{"compound": "chlorine interstitial (Cl_i) in a-In-Ga-Zn-O with In:Ga:Zn = 10:1:1", "method": "HISS", "remark": "a learned potential made the glass; not checked against measurements; a lower hop is often missed; one hop doesn't show how mobile it is", "spread (standard deviation) across sites of the lowest one-hop diffusion barrier of Cl, charge -1 [eV]": 0.70}
{"compound": "lone Sn adatom at a square-microfaceted A step on Ru(0001)", "method": "DFT (PBEsol)", "d(Ru)_min at the bottom of the step [Å]": 2.75, "net Bader charge at the bottom of the step [e]": 0.33, "magnitude of the Hirshfeld-partitioned spin moment at the step foot [μB]": 0.00}
{"compound": "AlN", "space_group": "P63mc", "system": "ordered alloy with Be on 1 of 8 Al sites, wurtzite structure, neutral Al7BeN8 cell of symmetry P3m1, in tension along [0001], other stresses relaxed", "method": "DFT (r2SCAN)", "remark": "the cell distorts with no load, and only one orientation of that was followed", "stored elastic energy at 15% elongation [meV atom⁻¹]": 173.7, "stored elastic energy at 16.5% elongation [meV atom⁻¹]": 205.6, "stored elastic energy at 17.5% elongation [meV atom⁻¹]": 227.0, "stored elastic energy at 18.8% elongation [meV atom⁻¹]": 253.3, "stored elastic energy at 20% elongation [meV atom⁻¹]": 277.7}
{"compound": "surface reaction HCOOH_ads → HCOO_ads + H_ads on Mo(321) with 3.6 × 10¹⁴ cm⁻² of preadsorbed N(CH₃)₂", "system": "lateral cell area: 1.11 nm²", "method": "RPBE//rev-vdW-DF2", "activation barrier relative to the adsorbed reactant [eV]": 0.55, "reverse reaction barrier with respect to separately adsorbed products [eV]": 1.94, "difference in gas-referenced transition-state energy between the covered and clean surfaces (covered − clean) [eV]": 0.44}
{"compound": "bixbyite In2O3", "space_group": "Ia-3", "system": "N on O's site next to a vacancy of In, on the In site with 6 O neighbours at a mean 2.19 Å, net spin 1 μB at charge +3 and 0 μB at charge +2", "method": "HISS", "remark": "it has rearranged away from the named sites; one charge is never the lowest (negative U); the same atoms are lower as another defect; the host also self-traps holes; such values missed their lab check", "vertical optical transition energy for hole ionization at q = +3 [eV]": 2.05}
{"compound": "aqueous-phase scission of the tantalum–oxygen bond in TaO(OH)₂-OTaO(OH)₂ (a molecular model for Ta₂O₅) by HF", "system": "explicit solvation by 4 further H2O, 1 mol dm⁻³ etchant, mechanism in which the metal first coordinates the new ligand", "method": "PBE0-D3(BJ)/SMD//B3LYP-D4", "remark": "this method missed its lab check; includes the metal's uptake of water; the metal may hold too few waters; forms with a further bridge, which can be much lower, were left out", "G(reactant complex) − G(separated reactants) at 25 °C [kJ mol⁻¹]": -68.6, "Gibbs free energy of the first transition state (Ta-F bond formation and H transfer) relative to the separated reactants at 25 °C [kJ mol⁻¹]": -48.9, "ΔG of the first intermediate (bond unbroken, new non-aqua ligand on the metal) vs. separated reactants at 25 °C [kJ mol⁻¹]": -106.7, "Gibbs free energy change from the isolated reactants to the second transition state (involving 2 H transfers) at 25 °C [kJ mol⁻¹]": -46.3, "second-intermediate free energy referenced to the free reactants (bond not yet broken, entering group other than water bonded to the metal, 25 °C) [kJ mol⁻¹]": -80.2, "Gibbs free energy change from the separated reactants to the product complex at 25 °C [kJ mol⁻¹]": -73.7}
{"compound": "the reaction Ir(acac)3* → Ir(CH3C(O)CC(CH3)O)(acac)2* + H* on Ir(211) precovered with 5.5 CH3 per nm²", "system": "1.82 nm² cell, acac: acetylacetonate", "method": "harmonic transition-state theory on rev-vdW-DF2", "remark": "this method missed its lab check on clean surfaces' barriers; any barrier to entering the layer is left out; may be too fast, as any rise to the separated fragments isn't counted", "log10(reaction probability per collision from the gas) at 300 °C, site blocking by the layer ignored": -6.8}
{"compound": "reaction Cu(acac)2* → Cu(CH3C(O)CHC(CH2)O)(acac)* + H* on Al/Cu-terminated η2-CuAl(001) (axes b < c < a)", "system": "acac: acetylacetonate", "method": "optB88-vdW//rev-vdW-DF2", "remark": "the same calculation in rev-vdW-DF2 missed its lab check; it probably has a faster way to split", "activation barrier relative to the adsorbed reactant [eV]": 0.64, "transition-state energy referenced to the vapor-phase reactant [eV]": -4.06}
{"compound": "single adsorbed tantalum atom on (111)-oriented platinum strained 3% in biaxial tension", "method": "transition-state theory on r2SCAN+rVV10 with PBEsol's prefactor", "remark": "not checked against measurements; the slab's magnetism may be an artefact", "k_hop per path along the easiest direction (T = 25 °C) [s⁻¹]": 130000, "k_hop per path along the easiest direction (T = 100 °C) [s⁻¹]": 4.1e+06, "k_hop per path along the easiest direction (T = 250 °C) [s⁻¹]": 2e+08, "k_hop per path along the easiest direction (T = 400 °C) [s⁻¹]": 1.8e+09}
{"compound": "β-Si₃N₄(101̄0) covered with NH₂ (4.5 nm⁻²) and NH (4.5 nm⁻²)", "system": "band of the bend of NH bonded to two Si (5 modes per cell) at the reacting site before the step N-H* + HfCl4 → N-HfCl3* + HCl, A_cell = 1.3 nm²", "method": "DFT (PBEsol)", "remark": "not checked against measurements; rough, from few k-points", "integrated IR absorption intensity per cell, summed over both in-plane polarisations [km/mol]": 1100}
{"compound": "Si0.5Ge0.5(100)-(2×1), with one H on each dimer atom", "system": "etch step (*Si)2SiH2 → the surface without it + SiH2(g) (SiH2 leaving; once the site has reacted with 1 H2), at the Si that starts bonded to H at 1.49, H at 1.49, Si at 2.35 and Si at 2.35 Å, whose 2.35 Å bond breaks, 1.22 nm² cell", "method": "rev-vdW-DF2//r2SCAN+rVV10", "remark": "r2SCAN+rVV10 missed its lab check on barriers; no saddle was found; one random arrangement of the alloy", "activation energy barrier [eV]": 4.37}
{"compound": "reaction Hf(N(CH3)2)2CpN* + H* → Hf(N(CH3)2)CpN* + HN(CH3)2* on Hf/N-terminated HfN(100)", "method": "r2SCAN+rVV10//rev-vdW-DF2", "remark": "the same calculation in rev-vdW-DF2 missed its lab check; a much lower path may exist", "activation barrier with respect to the separately adsorbed reactants [eV]": 2.23}
{"compound": "zinc-blende ZnS", "space_group": "F4̄3m, No. 216", "system": "P atom occupying a S lattice site, total magnetic moment 1 μB for q = 0 and 0 μB for q = -1", "method": "DD-r2SCAN", "remark": "such barriers missed their lab check, and real ones can be far lower", "electron capture barrier Eb (classical, CCD, initial charge state q = 0) [eV]": 1.65, "Marcus barrier for hole capture in charge state -1 [eV]": 0.15}
{"compound": "calcium fluoride CaF₂", "space_group": "Fm3̄m, No. 225", "system": "La at an interstitial site, in the most stable geometry along its diffusion pathway", "method": "DFT (PBEsol)", "remark": "not checked against measurements", "relaxation volume for q = +3, EF at the VBM [Å³]": 40.7, "V_rel (q = +3, EF = CBM) [Å³]": 73.2}
{"compound": "otherwise H-covered Si(110)", "system": "band of the Ge-P stretch of PH2 bonded to Ge (one mode per cell) at the reacting site after the step PH3(g) → PH2* + H* (at two bonded surface atoms (bare Ge and bare Ge)), 1.3 nm² cell", "method": "r2SCAN+rVV10", "remark": "the product may have lower forms", "average bond length for the stretching mode [Å]": 2.347, "interatomic force constant along the bond axis, from the Cartesian Hessian [eV/Å²]": 8.0}
{"compound": "reaction TiCpCl2* → TiCl2* + (Cp)* on Si/Ti-terminated Ti5Si3(0001)", "method": "harmonic transition-state theory on rev-vdW-DF2", "remark": "this method missed its lab check on barriers; the program warned about an electronic state; an adsorbate's ring lies on the surface, and has nearly left its metal", "log10 kf(200 °C) in s⁻¹": 6.2, "log10 kf(300 °C) in s⁻¹": 7.3, "log10 kf(400 °C) in s⁻¹": 8.2}
{"compound": "amorphous phase of In-Ga-Zn-O with 1:1:4 cation stoichiometry", "system": "O atom (bonded to 1 In and 3 Zn; 2.96 Å from the defect) at an O vacancy (charge 0; the missing O was bonded to 4 Zn; nearest metals Zn at 1.6 Å, Zn at 1.9 Å, Zn at 1.9 Å, Zn at 3.0 Å and In at 3.6 Å)", "method": "LAK on r2SCAN geometries", "remark": "such values missed their lab check; a learned potential made the glass", "C_Q (e²qQ/h) of ¹⁷O [MHz]": 1.65}
{"compound": "SiC", "space_group": "P63mc", "system": "Ni on Si's site at the C core of the Frank partial of vacancy type, 4H polytype, Burgers vector 1/4[0001], line along ⟨11-20⟩, fault plane (0001), lowest core structure found, one defect per 12.3 Å of line", "method": "HSE06 on r2SCAN geometries", "remark": "the same calculation in r2SCAN missed its lab check in Si; the core shifts or is rebuilt, so it depends on the defects' spacing; an electronic state is unsure", "defect–dislocation binding energy at EF = EV + 0.74 eV, positive for attraction [eV]": 2.95, "defect–dislocation binding energy at EF = EV + 2.27 eV, positive for attraction [eV]": 1.07}
{"compound": "a-InGaO (In:Ga = 1:2)", "system": "O atom (bonded to 2 In and 1 Ga at 1.85 to 2.12 Å), pristine, quenched model 4", "method": "LAK on r2SCAN geometries", "remark": "such values missed their lab check; a learned potential made the glass", "C_Q (e²qQ/h) of ¹⁷O [MHz]": 4.79}
{"compound": "theta-Al₂O₃", "system": "interstitial Cr diffusion, path: the lowest for long-range travel along one line, charge 0", "method": "DFT (r2SCAN)", "remark": "a rival form or path lies close; not checked against measurements", "activation volume for migration (positive when the barrier increases with pressure) [Å³]": -0.2}
{"compound": "LiNbO3-type LiTaO₃", "system": "Cl at an interstitial site", "method": "r2SCAN with HSE06 band edges", "remark": "a lower state may be missing; the guest may have taken a host atom's site; a further charge may be stable", "maximum stable charge state [e]": 5}
{"compound": "magnesium zinc selenide MgZn₇Se₈", "space_group": "F4̄3m, No. 216", "system": "Si at an interstitial site, ordered alloy, elemental reference states for all atomic chemical potentials", "method": "hybrid DFT (HSE06)", "remark": "a lower state may be missing; the guest may have taken a host atom's site; not checked against measurements", "formation energy (charge +4, Fermi level at VBM) [eV]": -0.36}
{"compound": "gas-phase dissociative ionization e⁻ + Ti(NMe2)2 → Ti(NMe2)⁺ + NMe2 + 2 e⁻", "method": "CCSD(T)//ωB97X-D3(BJ)", "remark": "not checked against measurements", "thermodynamic energy threshold E_thr at 0 K [eV]": 9.72}
{"compound": "bilayer of a-ZrO₂ on top of a-Al₂O₃", "system": "O atom (bonded to 2 Zr at 1.92 to 1.93 Å with an angle of 151°; 2.9 Å from the defect's centre; 2.9 Å into the amorphous ZrO2 from the interface) at an O vacancy (charge 0; 5.7 Å into the amorphous ZrO2 from the interface) in a stack", "method": "PBEsol ΔSCF on HSE06 geometries", "remark": "atoms' shifts narrowly missed their lab check; one small model of the interface; includes a wider rearrangement of the stack", "O 1s chemical shift from the average binding energy in the bulk-like region of the amorphous ZrO₂ in the absence of the defect [eV]": -0.13, "O 1s core-level shift in the initial-state approximation, relative to the average for atoms inside the amorphous ZrO₂ in the absence of the defect [eV]": -0.18, "ΔBE(O 1s), final-state component, w.r.t. avg. BE inside defect-free a-ZrO₂ [eV]": 0.05}